HSEsol gives cubic GeTe (Fm-3m) a magnetization M of 0.00 μB/atom.

HSE predicts that Cu2CdSiS4 (Pc) has a magnetization M of 0.00 μB/atom.

r2SCAN+rVV10 predicts that Pb2Te3 (C2/c) has a magnetization M of 0.00 μB/atom.

LDA predicts that TiMo4N3 (Cccm) has a magnetization M of 0.00 μB/atom.

r²SCAN predicts that hexagonal Co<sub>3</sub>Ge<sub>2</sub>Sn (No. 191) has a magnetization M of 0.00 μB/atom.

HSE predicts that Ag3BO3 (R-3c) has a magnetization M of 0.00 μB/atom.

r2SCAN+rVV10 gives monoclinic CdHgP<sub>4</sub> (No. 5) a magnetization M of 0.00 μB/atom.

r²SCAN gives hexagonal Nb<sub>3</sub>O<sub>6</sub>Ti (No. 182) (remark: the magnetic order is undecided) a magnetization M of 0.10 μB/atom.

r2SCAN+U gives triclinic Mo<sub>2</sub>NaO<sub>4</sub> (No. 2) a magnetization M of 0.00 μB/atom.

r2SCAN+D4 gives rhombohedral zirconium (Zr) (No. 166) a magnetization M of 0.00 μB/atom.

r2SCAN+D4 gives orthorhombic CdS<sub>2</sub>Sb<sub>2</sub>Se<sub>2</sub> (No. 62) a magnetization M of 0.00 μB/atom.

PBE0 gives monoclinic Ba<sub>4</sub>C<sub>3</sub>Ca<sub>2</sub>N<sub>6</sub>O<sub>9</sub>Si<sub>3</sub> (No. 15) a magnetization M of 0.00 μB/atom.

r²SCAN predicts that orthorhombic CoCuHf<sub>2</sub>Sn<sub>2</sub> (No. 31) has a magnetization M of 0.00 μB/atom.

r²SCAN gives CaNdO2 (I41/amd) (remark: 4f moments left out) a magnetization M of 0.00 μB/atom.

r2SCAN+U gives trigonal MnO<sub>6</sub>SiSn (No. 149) a magnetization M of 0.00 μB/atom.

r²SCAN gives orthorhombic Ni<sub>3</sub>Pt<sub>13</sub> (No. 38) a magnetization M of 0.43 μB/atom.

r2SCAN+U predicts that orthorhombic CuO<sub>2</sub>Pt (No. 47) (remark: the magnetic order is undecided) has a magnetization M of 0.00 μB/atom.

HSE06+D3 predicts that rhombohedral carbonyl sulfide (COS) (No. 160) has a magnetization M of 0.00 μB/atom.

r2SCAN+rVV10 gives monoclinic GaO<sub>6</sub>Sb<sub>3</sub> (No. 14) a magnetization M of 0.00 μB/atom.

r²SCAN predicts that cubic FSSn (No. 198) has a magnetization M of 0.00 μB/atom.

r2SCAN+rVV10 gives orthorhombic BiInS<sub>2</sub> (No. 63) a magnetization M of 0.00 μB/atom.

r²SCAN predicts that tetragonal AgBeHgInTe<sub>4</sub> (No. 82) has a magnetization M of 0.00 μB/atom.

r2SCAN+U predicts that monoclinic AgCu<sub>3</sub>Na<sub>2</sub>O<sub>6</sub> (No. 12) has a magnetization M of 0.00 μB/atom.

r2SCAN+U gives MgMnO3 (Cmcm) (remark: the magnetic order is undecided) a magnetization M of 0.60 μB/atom.